Simulation summary

* Sc2SnS in R-3m: r2SCAN+rVV10 V/N 20.6 A^3/atom
* Mn2FePb3 in Cmmm: DFT-r2SCAN V/N 22.2 A^3/atom